We ran HSE06-D3(BJ)//r2SCAN+rVV10 on the reaction O-SiHCl2* + H2O → O-SiCl2(OH)* + H2 (co-reactant's ligand exchange; following O-H* + SiHCl3 → O-SiHCl2* + HCl; the grafted Si is bonded to one O of the surface) on α-cristobalite SiO₂(101) surface with 4.9 single silanol groups/nm² (1.63 nm² cell) (remark: r2SCAN+rVV10 missed its lab check on barriers) and found that its Ea (from the adsorbed state) is 1.37 eV, its transition-state energy relative to the separated reactants is 0.67 eV and its reverse activation energy relative to the adsorbed products is 1.83 eV.
When the reaction N-Ta(NH2)2(NMe2)2* + NH3 → N-Ta(NH2)3(NMe2)* + HNMe2 (co-reactant's ligand exchange; following N-H* + Ta(NMe2)5 → N-Ta(NMe2)4* + HNMe2 and then N-Ta(NMe2)4* + NH3 → N-Ta(NH2)(NMe2)3* + HNMe2 and then N-Ta(NH2)(NMe2)3* + NH3 → N-Ta(NH2)2(NMe2)2* + HNMe2; the grafted Ta is bonded to one NH of the surface) on β-Si3N4(0001) with 6.0 NH2 and 6.0 NH per nm² (1.50 nm² cell) is calculated with RPBE//r2SCAN+rVV10 (remark: r2SCAN+rVV10 missed its lab check on barriers), the Ea (from the adsorbed state) is 1.21 eV, the transition-state energy relative to the separated reactants is 1.14 eV and the reverse activation energy relative to the adsorbed products is 0.21 eV.
When the reaction Al(CH3)2* → AlCH3* + CH3* (decomposition of an adsorbed fragment; the group's CH3 moves to a surface Si atom that is three or more bonds from its site, and its Al atom bonds to a surface Si atom that is two bonds from its site) at the two atoms of one dimer (Si-Al(CH3)2 and Si-CH3) on Si(001)-(2×1) with no spectator adsorbates around the reaction site (2.36 nm² cell) is calculated with RPBE//r2SCAN+rVV10 (remark: r2SCAN+rVV10 missed its lab check on barriers; a state with two lone dangling bonds may have a lower, spin-polarized form; the reference surface relaxed to a lower form), the ΔE‡ is 0.35 eV and the reverse barrier is 1.01 eV.
We ran HSE06-D3(BJ)//r2SCAN+rVV10 with a ωB97M-V cluster correction on the etch step (*Ge)(*GeF)2GeF + HF(g) → (*GeF)2GeF2 + *GeH (HF breaking the Ge-Ge back bond) on Ge(110), with one F on each top Ge atom (1.36 nm² cell) (remark: r2SCAN+rVV10 missed its lab check on barriers) and found that its energy barrier from the adsorbed reactants to the transition state is 1.58 eV, its transition-state energy relative to the separated reactants is 1.26 eV, its reverse barrier is 1.16 eV and its overall energy barrier (largest rise from any state to a later one) is 1.58 eV.
We ran rev-vdW-DF2//r2SCAN+rVV10 on the etch step Cl2(g) → Cl (on 1 Al) + Cl (on 1 O), with the surface's Al-O formed (Cl2 breaking its Cl-Cl bond) on bare amorphous Al2O3 (1.11 nm² cell) (remark: not checked against measurements; one patch of a glass that a learned potential made) and found that its energy barrier from the adsorbed reactants to the transition state is 0.66 eV, its transition-state energy relative to the separated reactants is 0.00 eV and its reverse barrier is 0.18 eV.